Computed values

formula, space group, case, functional, remark, result
trigonal Sn3In3Au4, P3m1, "substitutional Cu impurity at the Au site (Cu_{Au}) (site 1 of 4), sublattice concentration 1/12", HSE, -, average DOS within approximately ±0.4 eV of the Fermi level 0.316 states/eV per atom
monoclinic V2LiNaSe4, C2/m, -, HSE, -, calculated energy band gap 0.8 eV
trigonal Al2Ga2P3As, P3m1, "(11-20) face, 5.8 Å thick film", LDA, doubtful: it includes the strain energy of another functional's geometry, surface formation energy 0.9 J/m²
trigonal Mo4W2Nb3, P-3m1, "(10-10) face, 15.5 Å thick film", PET-MAD-S 1.6 (machine-learned potential), -, surface formation energy 3.1 J/m²